{"formula": "clean (110) surface of tantalum", "case": "C atom (in C2H4; bonded to 3 H and C) of reacted GaEt3 (split into C2H5Ga (on Ta), C2H5 (on Ta), C2H4 (on Ta) and H (on Ta)), adsorption density 0.81 nm⁻²", "xc": "PBEsol ΔSCF on r²SCAN+rVV10 geometries", "remark": "not checked against measurements; other products may be lower", "core-level C 1s binding-energy shift (relative to C bonded to 3 H and C in gaseous GaEt3, after adding the adsorbate-free surface's work function) [eV]": -0.44}
{"formula": "clean (110) surface of molybdenum", "case": "C atom (bonded to 3 H and C; one of 2 alike) of intact adsorbed HNEt2, adsorption density 0.89 nm⁻²", "xc": "r²SCAN ΔSCF on r²SCAN+rVV10 geometries", "remark": "not checked against measurements", "core-level C 1s binding-energy shift (relative to C bonded to 3 H and C in gaseous HNEt2, after adding the adsorbate-free surface's work function) [eV]": -0.85, "initial-state part of the C 1s shift (relative to C bonded to 3 H and C in gaseous HNEt2, after adding the adsorbate-free surface's work function) [eV]": 1.50, "final-state (screening) part of the C 1s shift (relative to C bonded to 3 H and C in gaseous HNEt2, after adding the adsorbate-free surface's work function) [eV]": -2.35}
{"formula": "HfO2(001) (monoclinic, aminated, 3.8 bridging NH2 + 3.8 bridging OH per nm²)", "case": "C atom (in C8H25HfN4; bonded to 3 H and N; one of 8 alike) of reacted Hf(NMe2)4 (turned into C8H25HfN4 (with H from the slab, on N and O)), adsorption density 0.95 nm⁻²", "xc": "r²SCAN ΔSCF on r²SCAN+rVV10 geometries", "remark": "not checked against measurements; the surface is metastable, as it has a lower form; other products may be lower", "core-level C 1s binding-energy shift (relative to C bonded to 3 H and N in gaseous Hf(NMe2)4, a mean over 8 such atoms) [eV]": -1.32, "initial-state part of the C 1s shift (relative to C bonded to 3 H and N in gaseous Hf(NMe2)4, a mean over 8 such atoms) [eV]": -0.11, "final-state (screening) part of the C 1s shift (relative to C bonded to 3 H and N in gaseous Hf(NMe2)4, a mean over 8 such atoms) [eV]": -1.21}
{"formula": "SiO2/4H-SiC(1-100)", "case": "C atom (bonded to 4 Si at 1.85 to 2.14 Å; 3.0 Å from the defect's centre; 3.8 Å into the 4H-SiC from the interface) at a C vacancy (charge -2; 5.6 Å into the 4H-SiC from the interface) in a stack", "xc": "r²SCAN ΔSCF on HSE06 geometries", "remark": "atoms' shifts narrowly missed their lab check; one small model of the interface", "core-level C 1s binding-energy shift (relative to the same atom without the defect) [eV]": -1.46}
{"formula": "clean (10-10) surface of GaN", "case": "C atom (bonded to H, O and 2 C) of intact adsorbed iPrOH, adsorption density 1.01 nm⁻²", "xc": "PBEsol ΔSCF on r²SCAN+rVV10 geometries", "remark": "not checked against measurements; at best metastable, as a reacted form is lower", "core-level C 1s binding-energy shift (relative to C bonded to H, O and 2 C in gaseous iPrOH) [eV]": -0.58}
{"formula": "TiO2(001) (anatase, hydroxylated, terminal OH at 4.7 nm⁻²)", "case": "C atom (bonded to 2 O and C) of intact adsorbed EtCOOH, adsorption density 0.78 nm⁻²", "xc": "PBEsol ΔSCF on r²SCAN+rVV10 geometries", "remark": "not checked against measurements; the real surface's full reconstruction is left out; less sure, as electrons probably drifted into a level that the hole pulls down", "core-level C 1s binding-energy shift (relative to C bonded to 2 O and C in gaseous EtCOOH) [eV]": -0.43}
{"formula": "hydroxylated α-Al2O3(0001), with 15.3 bridging OH per nm²", "case": "C atom (in a molecule with no bond to the surface; bonded to 3 H and C; one of 2 alike) of intact adsorbed SiMe3(NEt2), coverage 0.73 per nm²", "xc": "PBEsol ΔSCF on r²SCAN+rVV10 geometries", "remark": "not checked against measurements", "core-level C 1s binding-energy shift (relative to C bonded to 3 H and C in gaseous SiMe3(NEt2)) [eV]": -0.65}
{"formula": "α-cristobalite SiO2(101) with 4.9 single silanols per nm²", "case": "C atom (in a molecule with no bond to the surface; bonded to H, 2 C and Ru; one of 5 alike) of intact adsorbed RuCpEt(CO)2, coverage 0.61 per nm²", "xc": "r²SCAN ΔSCF on r²SCAN+rVV10 geometries", "remark": "not checked against measurements", "core-level C 1s binding-energy shift (relative to C bonded to H, 2 C and Ru in gaseous RuCpEt(CO)2) [eV]": -0.02, "initial-state part of the C 1s shift (relative to C bonded to H, 2 C and Ru in gaseous RuCpEt(CO)2) [eV]": 0.55, "final-state (screening) part of the C 1s shift (relative to C bonded to H, 2 C and Ru in gaseous RuCpEt(CO)2) [eV]": -0.57}
{"formula": "Si3N4(0001) (β phase, OH: 6.0 nm⁻², NH: 6.0 nm⁻²)", "case": "C atom (in C8H25N4Zr; bonded to 3 H and N; one of 8 alike) of reacted Zr(NMe2)4 (turned into C8H25N4Zr (with H from the slab, on O)), adsorption density 0.67 nm⁻²", "xc": "r²SCAN ΔSCF on r²SCAN+rVV10 geometries", "remark": "not checked against measurements; the surface is metastable, as it has a lower form; other products may be lower", "core-level C 1s binding-energy shift (relative to C bonded to 3 H and N in gaseous Zr(NMe2)4, a mean over 8 such atoms) [eV]": 0.13, "initial-state part of the C 1s shift (relative to C bonded to 3 H and N in gaseous Zr(NMe2)4, a mean over 8 such atoms) [eV]": 0.96, "final-state (screening) part of the C 1s shift (relative to C bonded to 3 H and N in gaseous Zr(NMe2)4, a mean over 8 such atoms) [eV]": -0.83}
{"formula": "pristine (001) facet of C54-type TiSi2", "case": "C atom (bonded to 2 C and 2 Co) of intact adsorbed dicobalt hexacarbonyl tert-butylacetylene, adsorption density 0.64 nm⁻²", "xc": "r²SCAN ΔSCF on r²SCAN+rVV10 geometries", "remark": "not checked against measurements; the thin slab distorts; the surface is metastable, as it has a lower form; partly dissociated, with a bond stretched by over 18%", "core-level C 1s binding-energy shift (relative to C bonded to 2 C and 2 Co in gaseous CCTBA, after adding the adsorbate-free surface's work function) [eV]": -2.97, "initial-state part of the C 1s shift (relative to C bonded to 2 C and 2 Co in gaseous CCTBA, after adding the adsorbate-free surface's work function) [eV]": -0.65, "final-state (screening) part of the C 1s shift (relative to C bonded to 2 C and 2 Co in gaseous CCTBA, after adding the adsorbate-free surface's work function) [eV]": -2.32}
{"formula": "(-111)-oriented monoclinic ZrO2 after surface hydroxylation (4.5 × 10¹⁴ OH/cm² in bridging sites)", "case": "C atom (bonded to H, O and C, and to O of the surface) of intact adsorbed benzaldehyde, adsorption density 0.75 nm⁻²", "xc": "PBEsol ΔSCF on r²SCAN+rVV10 geometries", "remark": "not checked against measurements; a bond of the surface opens", "core-level C 1s binding-energy shift (relative to C bonded to H, O and C in gaseous benzaldehyde) [eV]": -0.48}
{"formula": "clean (110) surface of InAs", "case": "C atom (in C2H5; bonded to 3 H and C) of the adsorbed product of the step ZnEt2 → ZnEt* + Et*, adsorption density 0.64 nm⁻²", "xc": "r²SCAN ΔSCF on r²SCAN+rVV10 geometries", "remark": "not checked against measurements; the product may have lower forms", "core-level C 1s binding-energy shift (relative to C bonded to 3 H and C in gaseous ZnEt2) [eV]": -1.30, "initial-state part of the C 1s shift (relative to C bonded to 3 H and C in gaseous ZnEt2) [eV]": 0.39, "final-state (screening) part of the C 1s shift (relative to C bonded to 3 H and C in gaseous ZnEt2) [eV]": -1.69}